Calculated properties

harmonic transition-state theory on optB88-vdW//rev-vdW-DF2 run on the reaction CH* → C* + H* on Al/Cu-terminated θ-CuAl2(101) (remark: the same calculation in rev-vdW-DF2 missed its lab check on barriers) finished: log10 of the forward rate constant in s⁻¹ (200 °C) = 0.6, log10 of the forward rate constant in s⁻¹ (300 °C) = 2.8, log10 of the forward rate constant in s⁻¹ (400 °C) = 4.4
rev-vdW-DF2 with HSE06 band edges run on wurtzite InN, scandium atom occupying an indium lattice site, Δμi = 0 for all elements, relative to the elemental phases (remark: an unsure finite-size correction; not checked against measurements) finished: formation energy with Fermi level in mid gap = -3.54 eV, most stable charge with Fermi level in mid gap = 0.00 e
r2SCAN run on diamond cubic Si (Fd-3m), Au on Si's site next to Ga on Si's site, in its lowest form at each charge finished: lowest principal value of the elastic dipole (positive if it expands the crystal) (charge +1, Fermi level at the valence band top) = -0.2 eV, middle principal value of the elastic dipole (positive if it expands the crystal) (charge +1, Fermi level at the valence band top) = 1.8 eV, highest principal value of the elastic dipole (positive if it expands the crystal) (charge +1, Fermi level at the valence band top) = 9.6 eV
rev-vdW-DF2 run on the sublimation Al2(C8H15N2)2(Et)4(s) → Al2(C8H15N2)2(Et)4(g) (C8H15N2 has SMILES CCC(C)N=C1CCC[N-]1), molecular crystal, space group P21/c, 2 formula units per primitive cell (remark: this method missed its lab check on differences between like compounds) finished: change in zero-point energy on sublimation = -2.6 kJ/mol
HSE06 run on wurtzite AlN (P63mc), B on Al's site next to a vacancy of N, charge 0, spin 1/2, about Cs symmetry finished: net spin on all the Al atoms = 0.27 electrons, net spin on all the B atoms = 0.52 electrons, net spin on all the N atoms = 0.21 electrons
r2SCAN run on amorphous In-Ga-O with In:Ga = 1:2, O atom (bonded to 2 Ga; 1.63 Å from the defect) at interstitial H (charge +1; as a hydroxyl; nearest metals Ga at 2.2 Å, Ga at 2.4 Å, Ga at 2.7 Å, Ga at 2.7 Å and Ga at 2.8 Å) (remark: not checked against measurements; a learned potential made the glass; includes a lasting rearrangement of the glass; without the cell's charged background, about 0.2 eV higher per unit of positive charge; with the core hole its sign may differ) finished: initial-state O 1s binding-energy shift (relative to its element's mean in the defect-free film) = -0.20 eV, initial-state O 1s binding-energy shift (relative to the same atom without the defect) = 0.16 eV
RPBE//r2SCAN+rVV10 run on α-cristobalite SiO2(101) with 4.9 single silanols per nm², reaction O-WCl5* + H2O → O-WCl4(OH)* + HCl (co-reactant's ligand exchange; following O-H* + WCl6 → O-WCl5* + HCl; the grafted W is bonded to one O of the surface), 1.63 nm² cell (remark: r2SCAN+rVV10 missed its lab check on barriers) finished: activation barrier (from the adsorbed state) = 1.34 eV, transition-state energy (relative to the separated reactants) = 0.95 eV, reverse barrier (from the adsorbed products) = 1.12 eV
HSE06 ΔSCF run on SiO2/GaN (polar faces), Ga atom (bonded to 3 N at 1.98 to 2.02 Å; 3.0 Å from the defect's centre; 0.6 Å into the GaN from the interface at the Ga face (0001) of GaN) at an O vacancy with added F (charge 0; spin moment 1 μB; 1.0 Å into the amorphous SiO2 from the interface at the Ga face (0001) of GaN) in a stack (remark: atoms' shifts narrowly missed their lab check; one small model of the interface; the mean of any spin-split line) finished: core-level Ga 2p binding-energy shift (relative to the mean line inside the GaN without the defect) = -0.23 eV
r2SCAN run on amorphous indium gallium zinc oxide with an atomic ratio of In:Ga:Zn = 10:1:1, In atom (bonded to 6 O; 3.91 Å from the defect) at an O vacancy with one H 3.1 Å away (charge -1; as H on metal; the missing O was bonded to 4 In; the metals nearest to the vacant site are In at 1.7 Å, In at 1.9 Å, In at 2.2 Å, In at 3.1 Å and In at 3.7 Å) (remark: not checked against measurements; a learned potential made the glass; it may ionize in a larger cell; metals trap two of the electrons, and in HSE06 such forms are almost never as stable as charge +1; without the cell's charged background, about 0.2 eV higher per unit of positive charge; with the core hole its sign may differ) finished: initial-state In 1s binding-energy shift (relative to its element's mean in the defect-free film) = 0.04 eV, initial-state In 1s binding-energy shift (relative to the same atom without the defect) = 0.01 eV
r2SCAN-D4//ωB97X-D3(BJ) run on the gas-phase protolysis Cu(dmap)2 + (CH3)2NNH2 → Cu(CH3N(CH3)NH)(dmap) + Hdmap, Hdmap: 1-dimethylamino-2-propanol, dmap: 1-dimethylamino-2-propoxide (remark: the same calculation in ωB97M-V missed its lab check on transition metals' reaction enthalpies) finished: reaction enthalpy at 298 K = 77.9 kJ/mol
r2SCAN run on amorphous In-Ga-Zn oxide (In:Ga:Zn = 2:1:3), 12 Ga atoms, defect-free, quenched sample 5 (remark: not checked against measurements; a learned potential made the glass) finished: standard deviation over atoms of the initial-state Ga 1s shift = 0.18 eV, lowest initial-state Ga 1s binding-energy shift (relative to their mean) = -0.33 eV, highest initial-state Ga 1s binding-energy shift (relative to their mean) = 0.20 eV
PBEsol at r2SCAN's lattice run on HfZrO4 (Pc), Ga on Hf's site next to N on O's site, polar orthorhombic phase, Hf and Zr in alternate (001) planes, charge +1, at a 3-fold site of O, C1 symmetry finished: bond length N-O (at the defect) = 1.377 Å